bare Pd(110) following chlorine adsorption, 1.2 × 10¹⁴ cm⁻² Cl added, 0.86 nm² supercell | r²SCAN+rVV10 (remark: from a provisional projection; its electronic state is in doubt; r2SCAN+rVV10's magnetism here may be an artefact) | mean ICOHP of the intact Pd–Pd back bonds before modification, for surface Pd bonded to 1 Cl of the added atoms -0.99 eV | post-modification mean ICOHP of surviving Pd-Pd back bonds at surface Pd bonded to 1 added Cl -0.92 eV